formula  system  functional  remark  result
chromium substituted on the hafnium site at the 180° domain wall on (010) in ferroelectric Pca2_1 Hf₀.₅Zr₀.₅O₂  Pbca-like wall with tetragonal mode reversed and polar layers in registry, layered cation order along c, q = -1, defect at (0, 0, 0) in the nonpolar parent cell, one defect per 53 Å² of wall  r2SCAN+rVV10  not checked against measurements; uncorrected for its images' field, which can attract the wall  binding energy to the wall (positive if they attract) 0.011 eV; size of its energy difference between the two domains 0.001 eV
nitrogen substituted on the oxygen site at the 180° domain wall on (010) in ferroelectric Pca2_1 HfO₂  with the tetragonal pattern kept and the polar layers in register, at +1% biaxial strain across the polar axis, charge -1, defect at (0.25, 0.75, 0.25) of the non-polar parent's cell, 3-fold O site, one defect per 53 Å² of wall  LDA on r2SCAN+rVV10 geometries  not checked against measurements; uncorrected for its images' field, which can attract the wall  binding energy to the wall (positive if they attract) 0.096 eV; size of its energy difference between the two domains 0.002 eV
silicon substituted on the hafnium site at the 180° domain wall on (010) in ferroelectric Pca2_1 Hf₀.₅Zr₀.₅O₂  polar layers in register with the tetragonal pattern kept, cation planes alternating along c, -1% biaxial strain normal to the polar axis, 0 charge state, defect at non-polar parent-cell coordinates (0, 0, 0), one defect per 53 Å² wall area  r2SCAN on r2SCAN+rVV10 geometries  not checked against measurements; the wall slides freely from some places; the wall is held partway through a step, so it depends on the defects' spacing  binding energy to the wall (positive if they attract) 0.925 eV
substitutional Hf on the Ti site at the (101)-oriented head-to-tail 90° domain wall of tetragonal PbTiO₃  charge state 0, defect at fractional coordinates (0.5, 0.5, 0.5) of the nonpolar parent cell, one defect per 89 Å² of domain wall  r2SCAN on r2SCAN+rVV10 geometries  not checked against measurements  binding energy to the wall (positive if they attract) 0.132 eV; size of its energy difference between the two domains 0.001 eV
Fe in place of Ti paired with a vacancy of O at the 180° domain wall on (100) in tetragonal BaTiO3  with a and b clamped to SrTiO3, charge +1, defect at (0.5, 0.5, 0.5) and (0, 0.5, 0.5) of the non-polar parent's cell, one defect per 65 Å² of wall  PBEsol on r2SCAN+rVV10 geometries  not checked against measurements; uncorrected for its images' field, which can attract the wall  binding energy to the wall (positive if they attract) 0.040 eV; size of its energy difference between the two domains 0.001 eV
F_O at the 180° (21-30) domain wall in wurtzite ZnO  IDB* domain wall, kink-to-kink distance 2½ cells, step carried by the kinks already present, charge state q = +1, planar defect density of 1 per 89 Å² of wall  r2SCAN on r2SCAN+rVV10 geometries  not checked against measurements; uncorrected for its images' field, which can attract the wall  binding energy to the wall (positive if they attract) 0.149 eV; size of its energy difference between the two domains 0.001 eV
O_N at the 180° (11-20) domain wall in wurtzite GaN  armchair-type inversion boundary, defect charge +1, wall area per defect 114 Å²  r2SCAN on r2SCAN+rVV10 geometries  not checked against measurements; uncorrected for its images' field, which can attract the wall  binding energy to the wall (positive if they attract) 0.165 eV; size of its energy difference between the two domains 0.000 eV
Ti in place of Hf at the 180° domain wall on (010) in polar orthorhombic (Pca21) Hf0.5Zr0.5O2  with the tetragonal pattern kept and the polar layers in register, cations ordered in planes that alternate along c, charge 0, defect at (0, 0, 0) of the non-polar parent's cell, one defect per 53 Å² of wall  LDA on r2SCAN+rVV10 geometries  not checked against measurements  binding energy to the wall (positive if they attract) 0.142 eV; size of its energy difference between the two domains 0.001 eV